{"compound": "bare W(110) versus amorphous Si3N4 with 4.3 NH2 and 4.3 NH per nm²", "system": "initial uptake of methoxo(methyl)bis(methylcyclopentadienyl)hafnium after the inhibitor 3-hexyne (100 Pa; a full layer wherever it stays), precursor at 10 Pa", "method": "transition-state theory on rev-vdW-DF2//r2SCAN+rVV10 (no better than guessing on published processes)", "remark": "this method missed its lab check on sticking probabilities; first steps on ideal surfaces, not a film's selectivity; one patch of a glass that a learned potential made; the slab has a lower form; this approach missed its lab check on selectivity; uptake on W(110) is rough", "log10 uptake rate on W(110) minus log10 uptake rate on Si3N4 at 150 °C": -12.6, "log10 uptake rate on W(110) minus log10 uptake rate on Si3N4 at 250 °C": -10.0, "log10 uptake rate on W(110) minus log10 uptake rate on Si3N4 at 350 °C": -8.3}